Calculations on trigonal BaSrPd (P3m1, no. 156) with r2SCAN+rVV10 yield a number of electrons in occupied 5p states per Ba atom of 6.0, a barycentre of the filled part of the Ba 5p band referenced to the Fermi energy of -14.19 eV, a number of electrons in occupied 4d states per Pd atom of 9.7 and a barycentre of the filled part of the Pd 4d band referenced to the Fermi energy of -2.96 eV. With r²SCAN, we obtain for monoclinic La<sub>2</sub>CdPtO<sub>6</sub> (P2<sub>1</sub>/c, no. 14) a number of electrons in occupied 5d states per Pt atom of 7.6, an occupied Pt 5d band centre relative to the VBM of -3.52 eV, a number of electrons in occupied 2p states per O atom of 4.9 and an occupied O 2p band centre relative to the VBM of -2.88 eV. With r²SCAN, we obtain for orthorhombic YZrCo<sub>6</sub>B<sub>4</sub> (Pmmm, no. 47) a number of electrons in occupied 2p states per B atom of 2.7 and a barycentre of the filled part of the B 2p band referenced to the Fermi energy of -4.21 eV. With r2SCAN+rVV10, we obtain for C4H8N2O (P21/c) a number of electrons in occupied 2p states per N atom of 3.5 and an occupied N 2p band centre relative to the VBM of -4.91 eV. With r²SCAN, we obtain for triclinic CsMnTiS<sub>3</sub> (P-1, no. 2) a number of electrons in occupied 5p states per Cs atom of 6.0, an occupied Cs 5p band centre relative to the VBM of -9.22 eV, a number of electrons in occupied 3d states per Mn atom of 5.4, an occupied Mn 3d band centre relative to the VBM of -2.96 eV, a number of electrons in occupied 3d states per Ti atom of 2.6 and an occupied Ti 3d band centre relative to the VBM of -2.55 eV. With r²SCAN, we obtain for Ag2SiS3 (P21/c) a number of electrons in occupied 4d states per Ag atom of 9.9, an occupied Ag 4d band centre relative to the VBM of -3.11 eV, a number of electrons in occupied 3p states per Si atom of 2.2, a number of electrons in occupied 3p states per S atom of 4.7 and an occupied S 3p band centre relative to the VBM of -3.20 eV. With r2SCAN+rVV10, we obtain for C2H4N5NaO6 (C2/c) a number of electrons in occupied 1s states per H atom of 0.4 and an occupied H 1s band centre relative to the VBM of -5.61 eV. With r²SCAN, we obtain for monoclinic Ca<sub>8</sub>Pd<sub>2</sub>Sb (C2/m, no. 12) a number of electrons in occupied 4d states per Pd atom of 9.7, a barycentre of the filled part of the Pd 4d band referenced to the Fermi energy of -3.09 eV, a number of electrons in occupied 5s states per Sb atom of 1.9, a barycentre of the filled part of the Sb 5s band referenced to the Fermi energy of -9.47 eV, a number of electrons in occupied 5p states per Sb atom of 4.9 and a barycentre of the filled part of the Sb 5p band referenced to the Fermi energy of -2.67 eV. With r2SCAN+rVV10, we obtain for Cu2HgSnTe2Se2 (C2, #5) a number of electrons in occupied 5p states per Sn atom of 2.1, a number of electrons in occupied 5s states per Te atom of 1.8, a barycentre of the filled part of the Te 5s band referenced to the Fermi energy of -11.84 eV, a number of electrons in occupied 5p states per Te atom of 4.6, a barycentre of the filled part of the Te 5p band referenced to the Fermi energy of -3.25 eV and a number of electrons in occupied 4p states per Se atom of 4.7. With r²SCAN, we obtain for huntite-type LuAl<sub>3</sub>(BO<sub>3</sub>)<sub>4</sub> a number of electrons in occupied 5d states per Lu atom of 1.1, an occupied Lu 5d band centre relative to the VBM of -3.19 eV, a number of electrons in occupied 4f states per Lu atom of 14, an occupied Lu 4f band centre relative to the VBM of -2.37 eV, a number of electrons in occupied 3p states per Al atom of 0.7 and an occupied Al 3p band centre relative to the VBM of -4.46 eV. Calculations on triclinic Ca<sub>3</sub>W<sub>3</sub>N<sub>5</sub> (P-1, no. 2) with r²SCAN yield a number of electrons in occupied 5d states per W atom of 4.3, a barycentre of the filled part of the W 5d band referenced to the Fermi energy of -3.89 eV, a number of electrons in occupied 2p states per N atom of 4.3 and a barycentre of the filled part of the N 2p band referenced to the Fermi energy of -4.85 eV. Calculations on TiTaCr (Imma) with r²SCAN yield a number of electrons in occupied 3d states per Ti atom of 2.8, a barycentre of the filled part of the Ti 3d band referenced to the Fermi energy of -1.06 eV, a number of electrons in occupied 5d states per Ta atom of 4.2, a barycentre of the filled part of the Ta 5d band referenced to the Fermi energy of -1.86 eV, a number of electrons in occupied 3d states per Cr atom of 5.2 and a barycentre of the filled part of the Cr 3d band referenced to the Fermi energy of -1.71 eV.